Simulation summary

Within DFT-r2SCAN, In4AlGaN6 (No. 6) is found to have a formation energy of -0.37 eV atom⁻¹.
ScAgSe2 (No. 164) was studied in DFT-PBEsol, where its G_Hill equals 25.40 GPa, its E_VRH equals 68.54 GPa, its C11 equals 114.7 GPa, its C12 equals 54.12 GPa and its C13 equals 55.58 GPa.
Within DFT-r2SCAN, MgCd2Hg2Se5 (No. 44) is found to have a hole conductivity effective mass (directional harmonic mean) of 0.198 m₀.
TaTiVN3 (No. 174) was studied in BEEF-vdW, where its calculated band gap Eg equals 0.00 eV.